crystal; symmetry; case; functional; result
CsZn2ScO4; P63/mmc; temperature: 300; Boltzmann equation in PET-MAD, on a structure that the potential relaxed and DFT didn't; "relative coherence contribution to the lattice thermal conductivity at 300 K (BTE, machine-learned potential) 2.90 %; relative weight of the four-phonon channel in the scattering of phonons that carry heat, from MLIP-based Boltzmann transport at 300 K 8.3 %; κ-weighted median phonon MFP (MLIP, BTE, 300 K) 21.7 nm; aa component of the lattice thermal conductivity tensor at 300 K (phonon Boltzmann equation, ML interatomic potential) 9.29 W m⁻¹ K⁻¹; lattice thermal conductivity along the b axis at 300 K from the Boltzmann transport equation with a machine-learning potential 9.29 W m⁻¹ K⁻¹; κ_L along c at 300 K (MLIP-BTE) 7.93 W m⁻¹ K⁻¹"
NiAs2O4; P42/mbc; (110) surface; r2SCAN+U; surface energy σ 0.4 J/m²
Ag2BeSiTe4; I-4, No. 82; -; DD-RSH-CAM with spin-orbit coupling; calculated energy by which the lowest direct gap exceeds the band gap with the DD-RSH-CAM functional 0.18 eV
Li2Mg2SiTe; R-3m, No. 166; carriers: holes, per-atom: 0.1; r2SCAN; "superconducting T_c at 0.1 holes/atom (r2SCAN) 0.0 K; superconducting critical temperature T_c at a hole doping of 0.1 per atom (anisotropic theory, r2SCAN) 0.0 K; EPC constant λ at a p-type doping level of 0.1 holes/atom (r2SCAN) 0.27; ω_log (r2SCAN, 0.1 holes/atom) 19.4 meV"
Sc2WO6; P2/c, No. 13; -; r2SCANh; "calculated band-gap energy (incl. SOC) 4.44 eV; decomposition energy (negative if stable) 6 meV atom⁻¹"
Ba4Ta6O19; I23, No. 197; -; r2SCAN; "volumetric mass density 7.24 g/cc; decomposition energy (negative if stable) 38 meV atom⁻¹; cohesive energy 7.04 eV/atom"
Pd2Pt; C2/m, No. 12; -; optB86b-vdW; magnetization M 0.0 μB/atom
KInSb4; Fdd2, No. 43; -; r2SCAN+rVV10; "shear modulus G 13 GPa; Young's modulus 35 GPa"
CsHgScSe3; P3m1, No. 156; -; HSEsol; static ε_r 14
Ge3SiO8; P-421m, No. 113; -; r2SCAN; heat of formation -2.1 eV/atom
Pt3Zn2Ga; Pmmm, No. 47; -; optB86b-vdW; V/N 14 Å^3/atom
In4GaN5; Pna21, No. 33; -; r2SCAN+rVV10; "shear modulus G 64 GPa; Young's modulus 169 GPa"
V2H; C222; (110) surface; PBEsol; surface energy σ 2.5 J/m²
Sc6GeSe5; C2/m, No. 12; -; r2SCAN; bulk elastic modulus 84 GPa
Fe3O2(O2)3(0001) surface; R-3m, No. 166; -; r2SCAN; surface energy σ 0.6 J/m²
Ca3CdO4; I4/mmm, No. 139; -; DD-r2SCANH with spin-orbit coupling; difference between the lowest direct and fundamental band gaps (E_dir − E_g) in DD-r2SCANH 0.85 eV